1. K2PbTa2O7 in I4/mmm: PBEsol lowest zone-center optical phonon frequency (negative if imaginary) -67.72 cm-1, one-third of the trace of the high-frequency dielectric tensor 4.754, isotropically averaged refractive index n(λ → ∞) 2.180, linear birefringence (e-ray index minus o-ray index) -0.244
2. tetragonal Nb2CoLaO7Br in P4/mmm, -1.5% (001) biaxial strain: TASK net magnetic moment μ 0.2 μ_B/atom
3. orthorhombic Hg3SnS4 in Pmm2: r2SCAN electron effective mass m* 0.38 m0
4. tetragonal InCdN in P4/nmm: LDA atomic volume 16 Å^3/atom
5. tetragonal Bi8AuZnRh2 in I4/mmm: r2SCAN atomic volume 27 Å^3/atom
6. FeCo2Ga in Fm-3m, at 6 GPa: r2SCAN Debye temperature from elastic wave velocities 533.3 K
7. Cs2CrBr6 in Fm-3m, +3% uniaxial strain along [110]: PBEsol atomic volume 32 Å^3/atom
8. hexagonal Ir6MoNb in P-6m2, ε_[1-100] = +2.4%, uniaxial: PBEsol (remark: doubtful: the average over energy may be far from the value at the Fermi level itself, and can even change the other way) mean density of states in a window of roughly ±0.2 eV centred on E_F 0.483 states/eV per atom
9. SrCaMg4Al4N8 in P1, +0.75% biaxial strain in the (001) plane: SevenNet-l3i5+D3(BJ) (machine-learned potential) strain energy 1.025 meV/atom, average of the two in-plane principal stresses (tension taken as positive) 1.792 GPa
10. monoclinic ordered Sn0.2Ge0.8Se in C2/m: PBEsol atomic volume 22 Å^3/atom
11. tetragonal Sr2Ca2AsBiO in I4mm: HSE06 atomic volume 27 Å^3/atom
12. tetragonal Ru6Nb2Ta3Cu in P4mm: HISS theoretical band gap 0.0 eV
13. tetragonal Ga2Pt2La in P4/nmm: PBEsol enthalpy of formation -1.0 eV atom⁻¹
14. Nb8Rh in I4/mmm: r2SCAN+D3(BJ) atomic volume 17 Å^3/atom
15. rhombohedral GaLaB2O6 in R-3, cell parameters taken from YGaB2O6: TASK electron effective mass m* 1.72 m0
16. tetragonal Cu2CoSc3 in P4/mmm, cell parameters taken from Sc3CoAu2: PBEsol+DMFT highest long-lived on-site d-electron moment in the paramagnetic (PM) phase 0.355 μ_B, largest unscreened (instantaneous) d-shell local moment 1.458 μ_B, m*/m_band 1.296